Computed values

1. the reaction Co(tmeda)Cl2* + SiI3* → Co(tmeda)Cl* + SiClI3* on Co/Si-terminated CoSi(100), tmeda: tetramethylethylenediamine: harmonic transition-state theory on RPBE//rev-vdW-DF2 (remark: close to its periodic image, so may depend on the cell's size; the barrier may be too low, as DFT didn't follow the whole path; the barrier may be far too high, as the path may not begin at the reactant's lowest pose) 200 °C forward rate constant per site at unit coverages, log10(k/s⁻¹) -1.7, 300 °C forward rate constant per site at unit coverages, log10(k/s⁻¹) 1.1, 400 °C forward rate constant per site at unit coverages, log10(k/s⁻¹) 3.0
2. the aqueous cleavage of the Si-N bond of Si(NHSiH3)3-NH2 (a cluster model of silicon nitride) by water, 3 further explicit waters, in pure water, associative path: B3LYP-D4/C-PCM (remark: this method missed its lab check; ωB97M-V's Si-N barriers are far below those from measured etch rates) Gibbs energy change at 25 °C on going from the structure at the foot of the ωB97M-V barrier to the one at its top 85.2 kJ/mol
3. reaction Ru(EtCp)(dmpd)(g) + 22/3 H2(g) → Ru(s) + 16/3 C2H4(g) + 10/3 CH4(g), dmpd: 2,4-dimethylpentadienyl: r2SCAN+rVV10//rev-vdW-DF2 (remark: this method missed its lab check, putting depositions too far uphill) E_elec(products) − E_elec(reactants) -1.84 eV, free energy of reaction, ΔGr, at 200 °C and a partial pressure of 1 bar for each gas -2.34 eV, free energy of reaction, ΔGr, at 300 °C and a partial pressure of 1 bar for each gas -2.62 eV, free energy of reaction, ΔGr, at 400 °C and a partial pressure of 1 bar for each gas -2.87 eV
4. tetragonal P42/nmc ZrO2 with Ti substituting 6.25% of the cations, epitaxially strained to the (001) plane of the polar phase at -1% biaxial strain, in its own lowest-energy orientation, single Zr30Ti2O64 SQS: DFT-LDA (remark: the same calculation in r2SCAN+rVV10 missed its lab check) energy difference from the polar Pca2_1 film, E − E_film(Pca2_1) 8.4 meV per formula unit
5. rock salt tantalum(IV) carbide: rev-vdW-DF2 highest phonon wavenumber, LO-TO splitting not included 671 cm^-1, zero-point vibrational energy (ZPVE) 0.069 eV/atom, phonon entropy at 298 K per mole of formula units 42.6 J/(mol K)
6. bare Mo(110) versus amorphous SiO2 with 4.1 F per nm², initial uptake of Mo(CO)6 with no inhibitor, precursor gas at 10 Pa: transition-state theory on rev-vdW-DF2//r2SCAN+rVV10 (no better than guessing on published processes) (remark: this method missed its lab check on sticking probabilities; first steps on ideal surfaces, not a film's selectivity; one patch of a glass that a learned potential made; the slab has a lower form; this approach missed its lab check on selectivity; uptake on Mo(110) may be too high; uptake on fluorinated SiO2 may be too low) log10 of the uptake rate on Mo(110) over that on fluorinated SiO2 (150 °C) 17.0, log10 of the uptake rate on Mo(110) over that on fluorinated SiO2 (250 °C) 14.3, log10 of the uptake rate on Mo(110) over that on fluorinated SiO2 (350 °C) 12.4
7. Si(100)-(2×1), with one OH and one H on each dimer, and every OH on the same side of the row, band of the umbrella of CH3 bonded to N (3 modes per cell) at the reacting site after the step O-H* + Hf(NEtMe)4 → O-Hf(NEtMe)3* + HNEtMe, 1.2 nm² cell: DFT (PBEsol) (remark: not checked against measurements; the product may have lower forms; rough, from few k-points) in-plane infrared intensity Ix + Iy per cell 22 km/mol
8. clean TiN(100), hexafluoroacetylacetone (enol) adsorbed, 1.16 nm² supercell, gas pressure 10 Pa: transition-state theory on r2SCAN+rVV10 (remark: not checked against measurements) log10(equilibrium coverage) of the molecularly adsorbed species at 250 °C, as a fraction of sites and with reactions neglected 0.0
9. H3PO4-induced Si–O bond scission in Si(CH3)2F–OSiH3 (low-k OSG cluster model) in water, 3 additional explicit H₂O, etchant at 1 mol L⁻¹, associative reaction path: ωB97M-V/SMD//B3LYP-D4 (remark: this method missed its lab check; the change with temperature is unreliable) free energy of activation ΔG_act (80 °C, max. rise from reactants or any prior minimum) 102.0 kJ/mol, log10 of the reaction rate per bond in 1/s from the Eyring equation at 80 °C with 1 M etchant -2.2, free energy of activation ΔG_act (160 °C, max. rise from reactants or any prior minimum) 119.6 kJ/mol, log10 of the reaction rate per bond in 1/s from the Eyring equation at 160 °C with 1 M etchant -1.5
10. MoI* → Mo* + I* on Si-precovered Mo(110) (14.3 Si/nm²), 1.12 nm² of surface per periodic cell: harmonic transition-state theory on rev-vdW-DF2 (remark: this method missed its lab check on clean surfaces' barriers; the surface itself rearranges; the layer rearranges into a higher form than its reference, and a lower one may exist) 300 °C reverse rate constant per site at unit coverages, log10(k/s⁻¹) 13.1
11. the gas-phase dissociative ionization e⁻ + CFClBr → CClBr⁺ + F + 2 e⁻: r2SCAN-D4//ωB97X-D3(BJ) (remark: not checked against measurements) thermodynamic threshold (T = 0 K) 13.13 eV
12. InGaZnO4 (amorphous), O atom (bonded to 2 Ga and 1 Zn; 3.84 Å from the defect) at an O vacancy holding one H (charge -1; as H on metal; the missing O was bonded to 3 In and 1 Ga; nearest metals In at 1.6 Å, In at 1.8 Å, In at 2.2 Å, Zn at 3.5 Å and Ga at 3.6 Å): LAK on r2SCAN geometries (remark: such values missed their lab check; a learned potential made the glass; metals trap two of the electrons, and in HSE06 such forms are almost never as stable as charge +1) NQCC C_Q for ¹⁷O 5.60 MHz
13. one N atom replacing one O atom in amorphous In-Ga-Zn oxide (In:Ga:Zn atomic ratio 5:1:3), O site originally coordinated by Ga (1.85 Å) and two Zn (1.94 and 1.95 Å): HSE06 hybrid DFT (remark: a learned potential made the glass; not checked against measurements, and a related check on crystals missed; one site in one model) E(-/+) - E_VBM 1.48 eV
14. vacuum-separated ZrO2 (110) slab containing 10 cation planes and constructed from the non-centrosymmetric orthorhombic structure (space group Pca2_1), polar axis along c, clean surfaces: r2SCAN on r2SCAN+rVV10 geometries (remark: not checked against measurements) E_surf (mean of both faces) 1.66 J m-2, relative energy with the bulk monoclinic (P21/c) phase set to zero 434.2 meV per cation, bulk energy of the parent phase with respect to monoclinic P21/c bulk 50.0 meV per cation, magnitude of the vacuum potential step across the slab 0.00 eV
15. zinc blende boron monophosphide, interstitial H atom, q = -1: DFT (PBEsol) (remark: from a small supercell, whose images affect the defect strongly) hydrogen–phosphorus distance for the 4 closest phosphorus neighbors 1.92 Å, stretching force constant between hydrogen and each of its 4 nearest phosphorus atoms -0.6 eV/Å², hydrogen–boron distance for the 6 closest boron neighbors 2.29 Å, stretching force constant between hydrogen and each of its 6 nearest boron atoms 1.5 eV/Å²
16. gaseous C2H5Cl, name: chloroethane: r2SCAN-D4//ωB97X-D3(BJ) (remark: this method's mean absolute error is over its lab check's limit) VIE 10.77 eV